r²SCAN+D3(BJ)-ATM gives TiGeO₄ [No. 82] a cell volume per atom of 19.6 Å^3/atom.
SCAN gives Zr3TiSe8 [Cmmm] (+3% uniaxial strain along [010]) a calculated band gap of 0.21 eV.
r2SCAN predicts that In₂B₂N₃P [No. 44] has a conduction-band effective mass of 0.19 m0.
HSE06 gives the Pt-Co-Al compound Pt₂CoAl₄ [No. 123] a cell volume per atom of 15.0 Å^3/atom.
MACE-MPA-0 (machine-learned potential) predicts that the silver rubidium lithium telluride AgRbLi₂Te₂ [No. 99] has an elastic stiffness constant C11 of 48.65 GPa, an elastic stiffness constant C12 of 11.47 GPa, an elastic stiffness constant C13 of 17.27 GPa, an elastic stiffness constant C33 of 35.50 GPa and an elastic stiffness constant C44 of -8.05 GPa.
PET-MAD-S 1.6 (machine-learned potential) predicts that TiCu6Al5 [Cmmm] (remark: doubtful: it relaxed to a cell whose proportions differ from the given one's by over 8%) has a wavenumber of the lowest-lying optical phonon at the Brillouin zone centre (negative if imaginary) of 72.52 1/cm.
AM05 gives Ti2Co3Ni2Al3 [P4mm] a magnetic moment per atom of 0.00 μB/atom.
optB88-vdW gives the zirconium telluride ZrTe₂ [No. 186] an electronic density of states near the Fermi level (within about 0.2 eV) of 0.319 states/eV per atom.